crystal; symmetry; method; result
W3MoN4; Pmm2; optB88-vdW; electronic density of states near the Fermi level (within about 0.2 eV) 0.521 states/eV per atom
ZrMoSiGe; Pmmm; r²SCAN; "electronic density of states near the Fermi level (within about 0.2 eV) 0.521 states/eV per atom; Fermi-surface average of v_F 5.765 10⁵ m/s"